Computed values

TASK predicts that interstitial O near the interface of amorphous SiO$_{2}$ on amorphous InGaZnO$_{4}$ (model 2) (1.9 Å into the amorphous SiO2 from interface 2, bonded to 1 O at charge +1, bonded to 1 In + 1 Si at charge -2) (remark: one site in one model; shallow levels aren't counted; includes a wider rearrangement of the stack; the defect moves or rebonds away from this site) has a preferred charge state for a Fermi level at the valence band top of amorphous InGaZnO$_{4}$ of 1 e and a thermodynamically stable charge state for E$_{F}$ at the a-InGaZnO$_{4}$ CBM of -2 e.